DFT results

Calculations on the aqueous cleavage of the Si-O bond of Si(OH)2-O in the ring Si(OH)2O(SiH2O)3 (a cluster model of SiO2) by F⁻ with NH4⁺ (associative reaction path, 1 M etchant as a preformed complex, 3 added explicit waters) with ωB97M-V/SMD//B3LYP-D4 (remark: this method missed its lab check) yield an electronic energy of the reactant complex relative to the isolated reactants of -60.0 kJ mol⁻¹, a ΔE<sub>elec</sub> of TS1 (Si-F formation) vs. separated reactants of -38.9 kJ mol⁻¹, an electronic energy of INT (adduct) relative to infinitely separated reactants of -61.8 kJ mol⁻¹, a relative electronic energy of TS2 (Si-O scission, separated reactants as zero) of -19.7 kJ mol⁻¹ and a ΔE<sub>el</sub>(separated reactants → product complex) of -43.4 kJ mol⁻¹.
Calculations on aqueous silicon–hydrogen bond oxidation in the Si(SiH<sub>3</sub>)<sub>3</sub>–H cluster model of Si with H<sub>2</sub>O<sub>2</sub> as the oxidizer (4 more waters included explicitly, 1 mol dm⁻³ etchant, oxidation proceeds stepwise) with ωB97M-V/SMD//B3LYP-D4 (remark: this method missed its lab check) yield an electronic energy of the reactant complex relative to the isolated reactants of -23.0 kJ mol⁻¹, an electronic energy ΔE of transition state 1 (hydrogen transfer and Si–O bond formation) referenced to the free reactants of 66.5 kJ mol⁻¹, an electronic energy of INT (adduct) relative to infinitely separated reactants of 52.3 kJ mol⁻¹, a TS2 electronic energy relative to the reactant asymptote, concerted H-O formation with Si-H and O-O cleavage of 99.2 kJ mol⁻¹ and a ΔE<sub>el</sub>(separated reactants → product complex) of -434.7 kJ mol⁻¹.
With ωB97M-V/SMD//B3LYP-D4, we obtain for the combined attack of HF and H<sub>3</sub>O⁺ on a Ge(SiH<sub>3</sub>)<sub>3</sub>-OH cluster representing SiGe with Ge–O bond rupture in aqueous medium (associative reaction path, 1 M etchant as a preformed complex, 3 added explicit waters) (remark: this method missed its lab check) an electronic energy of the reactant complex relative to the isolated reactants of -52.6 kJ mol⁻¹, an electronic energy of INT (adduct) relative to infinitely separated reactants of -58.6 kJ mol⁻¹, a TS2 electronic energy (H transfer, vs. free reactants) of -58.4 kJ mol⁻¹ and a ΔE<sub>el</sub>(separated reactants → product complex) of -64.6 kJ mol⁻¹.
With ωB97M-V/SMD//B3LYP-D4, we obtain for the aqueous cleavage of the Si-O bond of Si(OH)2F-OSiH3 (a cluster model of SiO2) by OH⁻ (6 further explicit waters, etchant at 1 mol/L, associative path) (remark: this method missed its lab check) an electronic energy of the reactant complex relative to the isolated reactants of -103.8 kJ mol⁻¹, a ΔE<sub>elec</sub> of TS1 (Si-O formation) vs. separated reactants of -52.7 kJ mol⁻¹, an electronic energy of the first intermediate (adduct) relative to the separated reactants of -55.5 kJ mol⁻¹, a TS2 electronic energy (H transfer, vs. free reactants) of -45.0 kJ mol⁻¹, an electronic energy of the second intermediate (adduct) relative to the isolated reactants of -52.6 kJ mol⁻¹ and an electronic energy of TS3 (2 H transfers) relative to the separated reactants of -46.4 kJ mol⁻¹.
Calculations on the wet-etch step in which F⁻(aq) cleaves the B-O bond of B(OH)<sub>2</sub>-OSi(OH)<sub>3</sub> (model cluster for borosilicate glass) (1 extra explicit H2O, 1 M etchant, associative mechanism) with ωB97M-V/SMD//B3LYP-D4 (remark: this method missed its lab check; with so few waters the separated reactants lie too high, so the etchant seems too reactive) yield an electronic energy of the reactant complex relative to the isolated reactants of -85.8 kJ mol⁻¹, a ΔE<sub>elec</sub> of TS1 (B-F formation) vs. separated reactants of -53.8 kJ mol⁻¹, an electronic energy of INT (adduct) relative to infinitely separated reactants of -92.0 kJ mol⁻¹, a relative electronic energy of TS2 (B-O scission, separated reactants as zero) of -11.1 kJ mol⁻¹ and a ΔE<sub>el</sub>(separated reactants → product complex) of -89.8 kJ mol⁻¹.
With ωB97M-V/SMD//B3LYP-D4, we obtain for the aqueous cleavage of the Ge-Si bond of GeH2(SiH3)-SiH3 (a cluster model of SiGe) by HF2⁻ (4 further explicit waters, etchant at 1 mol/L, direct path with no adduct) (remark: this method missed its lab check) an electronic energy of the reactant complex relative to the isolated reactants of -21.0 kJ mol⁻¹, a relative electronic energy of the TS (Ge-F formation, Ge-Si cleavage, one H transfer) vs. separated reactants of 114.2 kJ mol⁻¹ and a ΔE<sub>el</sub>(separated reactants → product complex) of -27.6 kJ mol⁻¹.
Calculations on the attack of aqueous OH⁻, accompanied by N(CH<sub>3</sub>)<sub>4</sub>⁺, that breaks the Ge–Ge bond of the Ge cluster model GeH(GeH<sub>3</sub>)(OH)-GeH<sub>3</sub> (associative reaction path, 1 M etchant as a preformed complex, 3 added explicit waters) with ωB97M-V/SMD//B3LYP-D4 (remark: this method missed its lab check) yield an electronic energy of the reactant complex relative to the isolated reactants of -58.0 kJ mol⁻¹, an electronic energy ΔE of transition state 1 (hydrogen transfer and Ge–O bond formation) referenced to the free reactants of -23.2 kJ mol⁻¹, an electronic energy of the first intermediate (adduct) relative to the separated reactants of -43.2 kJ mol⁻¹, an electronic energy ΔE of intermediate 2 (after bond scission, with a new group bound to the centre) referenced to the free reactants of -20.2 kJ mol⁻¹, a ΔE<sub>el</sub> of the H-transfer transition state TS3 vs. separated reactants of 22.5 kJ mol⁻¹ and a ΔE<sub>el</sub>(separated reactants → product complex) of -45.1 kJ mol⁻¹.
With ωB97M-V/SMD//B3LYP-D4, we obtain for SiF<sub>3</sub>–CH<sub>3</sub> + OH⁻(aq) (Si–C cleavage, low-k SiCOH cluster model) (1 extra explicit H2O, 1 M etchant, associative mechanism) (remark: this method missed its lab check; with so few waters the separated reactants lie too high, so the etchant seems too reactive) an electronic energy of the reactant complex relative to the isolated reactants of -11.6 kJ mol⁻¹.
With ωB97M-V/SMD//B3LYP-D4, we obtain for breaking of the Si-O bond of SiF<sub>2</sub>-O in ring SiF<sub>2</sub>O(SiH<sub>2</sub>O) (strained SiO<sub>2</sub> cluster) by water, with H<sub>3</sub>PO<sub>4</sub> assisting, in aqueous solution (extra explicit waters: 3, etchant: 1 M, mechanism: associative) (remark: this method missed its lab check) an electronic energy of the reactant complex relative to the isolated reactants of -25.5 kJ mol⁻¹, an electronic energy of INT (adduct) relative to infinitely separated reactants of -82.4 kJ mol⁻¹, a relative electronic energy of TS2 (Si–O scission with 2 H transfers, separated reactants = 0) of -73.9 kJ mol⁻¹ and a ΔE<sub>el</sub>(separated reactants → product complex) of -163.2 kJ mol⁻¹.
Calculations on Si-H bond scission in Si(OH)<sub>3</sub>-H by HF<sub>2</sub>⁻ with NH<sub>4</sub>⁺ in water (associative reaction path, 1 M etchant as a preformed complex, 3 added explicit waters) with ωB97M-V/SMD//B3LYP-D4 (remark: this method missed its lab check) yield an electronic energy of the reactant complex relative to the isolated reactants of -53.2 kJ mol⁻¹, a ΔE<sub>elec</sub> of TS1 (Si-F formation) vs. separated reactants of -11.9 kJ mol⁻¹, an electronic energy of INT (adduct) relative to infinitely separated reactants of -39.4 kJ mol⁻¹, a ΔE<sub>el</sub>(TS2, Si–H cleavage + H transfer) vs. separated reactants of 1.6 kJ mol⁻¹ and a ΔE<sub>el</sub>(separated reactants → product complex) of -124.5 kJ mol⁻¹.
Calculations on aqueous H<sub>2</sub>F<sub>3</sub>⁻ cleavage of the Si-O bond of Si(OH)<sub>2</sub>-O in a Si(OH)<sub>2</sub>O(SiH<sub>2</sub>O)<sub>3</sub> ring cluster for SiO<sub>2</sub> (extra explicit waters: 3, etchant: 1 M, mechanism: associative) with ωB97M-V/SMD//B3LYP-D4 (remark: this method missed its lab check) yield an electronic energy of the reactant complex relative to the isolated reactants of -54.3 kJ mol⁻¹, an electronic energy ΔE of transition state 1 (hydrogen transfer and Si–F bond formation) referenced to the free reactants of -41.0 kJ mol⁻¹, an electronic energy of INT (adduct) relative to infinitely separated reactants of -46.0 kJ mol⁻¹, an electronic energy ΔE<sub>el</sub> of the second TS (H transfer with rupture of the Si–O bond) referenced to the infinitely separated reactants of -38.8 kJ mol⁻¹ and a ΔE<sub>el</sub>(separated reactants → product complex) of -68.8 kJ mol⁻¹.
With ωB97M-V/SMD//B3LYP-D4, we obtain for HF<sub>2</sub>⁻-mediated Si-Si bond rupture of Si(NH<sub>2</sub>)<sub>3</sub>-SiH<sub>3</sub> in aqueous solution, a cluster model of SRN (silicon-rich nitride) (extra explicit waters: 3, etchant: 1 M, mechanism: associative) (remark: this method missed its lab check) an electronic energy of the reactant complex relative to the isolated reactants of -49.2 kJ mol⁻¹, a ΔE<sub>elec</sub> of TS1 (Si-F formation) vs. separated reactants of -50.6 kJ mol⁻¹, an electronic energy of the first intermediate (adduct) relative to the separated reactants of -110.0 kJ mol⁻¹, a TS2 electronic energy referenced to the free reactants (Si-F bond-forming step) of -46.4 kJ mol⁻¹, an electronic energy of the second intermediate (adduct) relative to the isolated reactants of -85.0 kJ mol⁻¹ and an electronic energy of the third transition state relative to the separated reactants (Si-Si breaks) of -54.0 kJ/mol.
With ωB97M-V/SMD//B3LYP-D4, we obtain for the aqueous cleavage of the Ge-O bond of Ge(SiH3)3-OH (a cluster model of SiGe) by acid hydrolysis with H3O⁺ (3 further explicit waters, etchant at 1 mol/L, associative path) (remark: this method missed its lab check) an electronic energy of the reactant complex relative to the isolated reactants of -44.5 kJ mol⁻¹, an electronic energy ΔE of transition state 1 (hydrogen transfer and Ge–O bond formation) referenced to the free reactants of -22.6 kJ mol⁻¹, an electronic energy ΔE<sub>el</sub> of the second TS (H transfer with rupture of the Ge–O bond) referenced to the infinitely separated reactants of -27.4 kJ mol⁻¹ and a ΔE<sub>el</sub>(separated reactants → product complex) of -45.8 kJ mol⁻¹.
With ωB97M-V/SMD//B3LYP-D4, we obtain for the aqueous cleavage of the Si-O bond of Si(GeH3)3-OH (a cluster model of SiGe) by acid hydrolysis with H3O⁺ (3 further explicit waters, etchant at 1 mol/L, associative path) (remark: this method missed its lab check; probably too high, as the hydronium must stay beside the bond) an electronic energy of the reactant complex relative to the isolated reactants of -38.9 kJ mol⁻¹, an electronic energy ΔE of transition state 1 (hydrogen transfer and Si–O bond formation) referenced to the free reactants of -4.2 kJ mol⁻¹, an electronic energy of INT (adduct) relative to infinitely separated reactants of -4.9 kJ mol⁻¹, an electronic energy ΔE<sub>el</sub> of the second TS (H transfer with rupture of the Si–O bond) referenced to the infinitely separated reactants of -2.9 kJ mol⁻¹ and a ΔE<sub>el</sub>(separated reactants → product complex) of -39.0 kJ mol⁻¹.
With ωB97M-V/SMD//B3LYP-D4, we obtain for the aqueous cleavage of the Si-O bond of Si(OH)-O at a corner of the cube Si8O12, whose other corners bear H (a cluster model of SiO2) by acid hydrolysis with H3O⁺ (extra explicit waters: 3, etchant: 1 M, mechanism: associative) (remark: this method missed its lab check; probably too high, as the hydronium must stay beside the bond) an electronic energy of the reactant complex relative to the isolated reactants of -32.2 kJ mol⁻¹, an electronic energy ΔE of transition state 1 (hydrogen transfer and Si–O bond formation) referenced to the free reactants of 20.3 kJ mol⁻¹, an electronic energy of the first intermediate (adduct) relative to the separated reactants of 18.3 kJ mol⁻¹, a ΔE(TS2, 2 H transfers) relative to separated reactants of 40.8 kJ mol⁻¹, an electronic energy of the second intermediate (adduct) relative to the isolated reactants of 35.3 kJ mol⁻¹ and an electronic energy of the third transition state (Si–O bond breaking) with respect to the separated reactants of 40.0 kJ mol⁻¹.
With ωB97M-V/SMD//B3LYP-D4, we obtain for Si–Si bond cleavage in the silicon cluster model SiH<sub>3</sub>-SiH<sub>3</sub> by HF in water (+1 explicit H2O, [etchant] = 1 M, direct attack, no adduct formed) (remark: this method missed its lab check) an electronic energy of the reactant complex relative to the isolated reactants of -8.4 kJ mol⁻¹ and a ΔE<sub>el</sub>(separated reactants → product complex) of -103.8 kJ mol⁻¹.